DFT results

Task: estimate the r2SCAN meta-GGA result for the (001) surface plane of Ho2SbO2 [#139] (outermost layer Ho, subsurface 2 O and, on the other side, outermost layer Sb, subsurface Ho).
Answer: mean surface excess energy per unit area 1.46 J m-2 and half the trace of the mean surface stress tensor (tensile positive) -0.8 N/m

Task: estimate the r2SCAN with HSE06 band edges result for an O vacancy defect (Vac_O) in KNa2O2H [#107] (Wyckoff position 2a (0, 0, 0.36)) (remark: further charges may be stable).
Answer: no. of unpaired e⁻ (charge +2) 0.00, no. of unpaired e⁻ (charge +1) 1 and no. of unpaired e⁻ (charge 0) 0.00